First-principles data

We ran LDA + Landauer transport on the Mn-decorated Σ3(112)/[1-10] STGB in fcc-Rh (dopant on Rh site, 1.41 dopant atoms/nm²) (remark: the same calculation in r2SCAN missed its lab check on pure metals' clean boundaries; the solute hardly binds there; the solute's site lies off the boundary plane; what a magnetic solute adds depends strongly on the functional; may not be converged) and found that its specific resistance of one spin channel alone (spin up) is 0.791 fΩ m² and its specific resistance of one spin channel alone (spin down) is 0.895 fΩ m².